{"compound": "Sb atom dissolved interstitially in amorphous Ru₄₆W₂₈N₂₆", "system": "seeded in the largest open-volume sites and relaxed, site-averaged", "method": "r²SCAN", "remark": "a learned potential made the glass", "net Bader charge on Sb at the saddle point of the lowest-barrier jump [e]": 0.35, "Bader volume of Sb at the saddle point of the lowest-barrier hop [Å^3]": 19.2, "on-site magnetic moment of antimony at the saddle point of the lowest-activation-energy hop [μB]": 0, "Sb nearest-neighbor distance in the transition state of the easiest hop [Å]": 2.51}